First-principles data

* Au₃Ag₃Sn₂ in P6̄m2, hexagonal, at the lattice parameters of Ni₃Ag₃Sn₂: AM05 density of states within about 0.2 eV of the Fermi level 0.230 states/eV per atom
* L12 Pt3Ga in Pm-3m: HISS density of states within about 0.2 eV of the Fermi level 0.494 states/eV per atom, mean Fermi velocity 4.320 10⁵ m/s
* YScPdCu in Amm2, orthorhombic: hybrid DFT (HSE06) density of states within about 0.2 eV of the Fermi level 0.569 states/eV per atom, mean Fermi velocity 4.455 10⁵ m/s
* In₂SiS in R3̄m, rhombohedral: DFT (PBEsol) density of states within about 0.2 eV of the Fermi level 0.405 states/eV per atom, mean Fermi velocity 8.221 10⁵ m/s
* Mg₃Pd₄Zn₂ in P3̄m1, trigonal: DFT (r2SCAN) density of states within about 0.2 eV of the Fermi level 0.302 states/eV per atom
* Ta₃NbMo₂ in P4/mmm, tetragonal: DFT (r2SCAN) density of states within about 0.2 eV of the Fermi level 0.935 states/eV per atom
* orthorhombic tungsten diphosphide, +1% biaxial strain parallel to (100): HSEsol+SOC density of states within about 0.2 eV of the Fermi level 0.132 states/eV per atom, energy relative to the unstrained cell 4.254 meV/atom, mean in-plane stress, positive in tension 4.710 GPa
* Ag₂Pd₃Sn₂ in R3m, rhombohedral, at the lattice parameters of Mg₂Pd₃Sn₂: DFT (PBEsol) density of states within about 0.2 eV of the Fermi level 0.315 states/eV per atom